First-principles data

[TASK] O vacancy near the SiO2/Si3N4 interface, site in the amorphous Si3N4 film, 0.2 Å off interface 1, CN = 2 (Si) (remark: one site in one model; one charge is only metastable; the glass itself may hold the carrier; the defect moves or rebonds away from this site; not converged with the cell's size; the same calculation in HSE06 missed its lab check): transition level above valence band of amorphous Si3N4 (+2/+1) = -0.16 eV, transition level above valence band of amorphous Si3N4 (+2/0) = -0.64 eV